formula	space group	observed	theory	density [g/cm³]	energy above competing phases [meV/atom]	cohesive energy [eV/atom]
rock-salt calcium telluride	Fm-3m	density = 4.33 g/cm³ (B1), cohesive energy = 662 kJ/mol (heats of formation)	r2SCAN+rVV10	4.35	-998	4.29